Calculated properties

vdW-DF-cx gives LuMoN3 (R3c) a CBM effective mass of 0.56 m_0.
mTASK predicts that a sheet of In2Ga2SSe3 (Pm) (1 layer) has a CBM effective mass of 0.26 m_0.
r2SCAN+D3(BJ) gives ordered Bi2S0.5Se2.5 (Cm) a CBM effective mass of 0.17 m_0.
DFT (r2SCAN) predicts that Y4Se3STe2 (C2) has a CBM effective mass of 0.41 m_0.
r2SCAN+D4 gives Ca10N4SeS3 (P1) a CBM effective mass of 0.37 m_0.
HISS gives ordered InTe0.5S0.5 (Ima2) a CBM effective mass of 0.33 m_0.
DFT (PBEsol) predicts that InAl2GaP3Sb (Pm) (remark: doubtful: the gap is so narrow that the bands may be inverted) has a CBM effective mass of 0.13 m_0.
TM gives MgAl2SeS3 (Cm) (remark: doubtful) a CBM effective mass of 0.41 m_0.
optPBE-vdW predicts that Cd4Sn2SeS7 (Pm) has a CBM effective mass of 0.21 m_0.
hybrid DFT (HSE06) predicts that NaLiScSbS4 (P2/m) has a CBM effective mass of 0.49 m_0.
GLLB-SC gives HfSnPtS6 (Cm) (remark: doubtful) a CBM effective mass of 1.20 m_0.
DFT (PBEsol) gives LaYTaNbO8 (C2) (remark: doubtful) a CBM effective mass of 2.38 m_0.
r2SCAN+D3(BJ) predicts that InSbSeTe2 (R-3m) (remark: doubtful) has a CBM effective mass of 0.22 m_0.
r2SCAN+D3(BJ) gives Li2HfBr6 (P-31m) (remark: doubtful) a CBM effective mass of 2.39 m_0.
r2SCAN+D3(BJ) predicts that ordered In0.25Ga0.75Se (P2/m) has a CBM effective mass of 0.14 m_0.
DFT (PBEsol) gives SiCN2 (Pmn21) a CBM effective mass of 0.63 m_0.
optB88-vdW gives BaSeP2O8 (C2/m) (remark: doubtful) a CBM effective mass of 1.06 m_0.
hybrid DFT (HSE06) gives InAlSeS (Pnma) a CBM effective mass of 0.24 m_0.
DFT (PBEsol) predicts that Fr3CsH4O4 (P1) has a CBM effective mass of 0.28 m_0.
rVV10 gives an atomically thin sheet of ordered Sb2S0.5Te2.5 (Cm) (thickness of 2 layers) (remark: doubtful: the gap is so narrow that the bands may be inverted) a CBM effective mass of 0.11 m_0.
DFT (r2SCAN) predicts that Cd3Zn2S3Te2 (I-4m2) has a CBM effective mass of 0.13 m_0.
r2SCAN+D4 gives Li2CdSiS4 (I-4) a CBM effective mass of 0.39 m_0.
rev-vdW-DF2 gives WMo2S4Te2 (Cm) a CBM effective mass of 0.58 m_0.
hybrid DFT (HSE06) predicts that an atomically thin sheet of ordered WSe0.5Te1.5 (P2/m) (1L nanosheet) has a CBM effective mass of 0.33 m_0.
vdW-DF-C09 gives an atomically thin sheet of Cu2HfSe3 (P2_1/m) (thickness of 2 layers) a CBM effective mass of 0.32 m_0.
r2SCAN+SOC gives tristrontium dibismuthide (R-3c) a CBM effective mass of 0.13 m_0.
rVV10 gives an atomically thin sheet of zirconium disulphide (R-3m) (thickness of 3 layers) a CBM effective mass of 0.49 m_0.
hybrid DFT (HSE06) predicts that HgN2 (C2/m) has a CBM effective mass of 0.14 m_0.
DFT (r2SCAN) predicts that ordered PbSe0.375Te0.625 (P2/m) has a CBM effective mass of 0.16 m_0.
rVV10 predicts that an atomically thin sheet of AsSe2 (C2/m) (thickness of 2 layers) has a CBM effective mass of 0.22 m_0.
SG4 predicts that wurtzite aluminium nitride (P6_3mc) has a CBM effective mass of 0.29 m_0.
DFT (PBEsol) predicts that GaAl3As2Sb2 (Cm) has a CBM effective mass of 0.09 m_0.